DFT (r2SCAN) run on BeGeN2 (I-42d), +2.4% biaxial strain in the (001) plane, other dimensions held finished: average nearest-neighbor distance = 1.828 Å, shortest bond length from N to its first coordination sphere = 1.810 Å, longest center-to-vertex distance in the N coordination polyhedron = 1.882 Å
rVV10 run on monoclinic CaPb2Br2Cl4 (Cm, #8) finished: average electron effective mass = 0.61 mₑ
PET-OMat-S (machine-learned potential) run on Rh3AsP (I212121), +0.8% biaxial strain in the (100) plane finished: strain energy per atom = 1.669 meV per atom, average in-plane stress (tensile positive) = 2.253 GPa
hybrid DFT (HSE06) run on tetragonal intermetallic VNi6Bi (P4/mmm, #123) finished: electronic density of states near the Fermi level (within about 0.2 eV) = 0.524 states/eV per atom
DFT (PBEsol) run on tetragonal ordered Mg0.5Zn0.5Se (I-42d, #122) finished: average electron effective mass = 0.14 mₑ
PET-MAD-S 1.6 (machine-learned potential) run on Cd3PbTe4 (Pmm2) finished: heat of formation = -0.5 eV atom⁻¹
vdW-DF-cx run on PtNiSe4 (P2/m), on the lattice of PtNiS4 (remark: doubtful: it relaxed to a cell whose proportions differ from the given one's by over 8%) finished: electronic density of states near the Fermi level (within about 0.2 eV) = 0.459 states/eV per atom
hybrid DFT (HSE06) run on rhombohedral ordered Mg0.25Hg0.25Zn0.5S (R3m, #160), -1.2% biaxial strain in the (0001) plane finished: unit-cell parameter a = 3.911 Å, lattice parameter c = 39.38 Å, mass density = 4.622 g/cc, average nearest-neighbor distance = 2.381 Å, shortest bond length from Mg to its first coordination sphere = 2.419 Å, longest center-to-vertex distance in the Mg coordination polyhedron = 2.448 Å